We ran r²SCAN on an O atom (bonded to 2 In and 2 Zn; 3.07 Å from the defect) at an O vacancy holding two H (charge 0; as two H on metals; the missing O was bonded to 1 In, 1 Ga and 2 Zn; nearest metals Zn at 1.9 Å, Ga at 1.9 Å, Zn at 2.2 Å, In at 2.8 Å and Ga at 3.4 Å) in amorphous In-Ga-Zn oxide (In:Ga:Zn = 3:1:2) (remark: such values missed their lab check; a learned potential made the glass) and found that its C_Q(¹⁷O) is -1.54 MHz and its quadrupolar asymmetry is 0.45. When the point defect Ru(C) in 4H-SiC (at the 2a Wyckoff position with 4 Si nearest neighbours, average distance 1.89 Å) is calculated with HSE, the 0–0 transition energy for electron capture starting from charge state +1 is 2.19 eV, the relaxation energy for electron capture in charge state +1 is 0.54 eV, the mean phonon energy of the q → q − 1 electron-capture transition with q = +1 is 66 meV, the classical barrier height E_b for radiationless electron capture at defect charge +1 is 1.28 eV, the PL peak position for radiative electron capture by the +1 charge state is 1.65 eV and the emission linewidth at 300 K for electron capture by the +1 charge state is 0.48 eV. We ran a collision-limit estimate on PBE0-D3(BJ) on the gas-phase reaction GeMe3(OEt) → GeMe3 + OEt (remark: not checked against measurements) and found that its log10(k∞,max/s⁻¹) at 200 °C is -21.1, its log10(k∞,max/s⁻¹) at 300 °C is -13.9 and its log10(k∞,max/s⁻¹) at 400 °C is -8.9. When one Ar atom on free-standing monolayer 1H-MoS2 with one Mo vacancy is calculated with HSE06-D3(BJ) on r²SCAN+rVV10 geometries (remark: r2SCAN+rVV10 missed its lab check on the few such cases measured; a lower site may be missing; partly strain, at r2SCAN+rVV10's lattice constant), the permeation barrier from the physisorbed state is 3.85 eV. We ran rev-vdW-DF2 on the reaction Ir(Cp)* + O* → Ir(cyclo[CCHCHCHCH])* + OH* on Ir(111) and found that its r(C···H) of the scissile bond in the transition structure is 1.42 Å, its H-O bond length in the transition state (forming bond) is 1.19 Å, its rigid-slab imaginary frequency at the first-order saddle point, given as a positive number is 1234 cm-1, its q_ads(TS), net Bader charge is -0.42 e and its ZPE correction to E_a,fwd is -0.17 eV. When the anation of [NiF3(H2O)3]⁻ by F⁻ to [NiF4(H2O)2]²⁻ in aqueous media (leaving group H2O) is calculated with r²SCAN-D4/SMD//B3LYP-D4 with 12 explicit outer waters (remark: the same calculation in ωB97M-V/SMD missed its lab check; the method's mean absolute error on like measurements is 1.9 log units; a species may have a lower form), the log10 of the complex formation constant at 25 °C is -2.6. When the reaction Si-O + HF → Si-F + H-O of one molecule with one Si-O bond in fluorine-doped silicate glass (SiOF) with 7 at% F (Si36F8O68 supercell) (one bond selected for low E_product, r = 1.63 Å, θ(Si–O–Si) = 123°, nearest neighbors of attacked Si: 4 O, of leaving O: 2 Si) is calculated with r²SCAN+rVV10 (remark: this method missed its lab check on reaction energies; the glass is a bond-switching model), the reaction Gibbs energy at 25 °C and 1 bar partial pressure of each gas is -0.19 eV, the reaction Gibbs energy at 400 °C and 1 bar partial pressure of each gas is 0.36 eV and the reaction Gibbs energy at 900 °C and 1 bar partial pressure of each gas is 1.07 eV. When Sn(NMe2)4 adsorbed on bare anatase TiO2(101) (molecular adsorption, coverage 0.52 nm⁻²) is calculated with RPBE-D3//r²SCAN+rVV10 (remark: not checked against measurements), the energy of adsorption, negative when adsorption is favorable is -2.20 eV.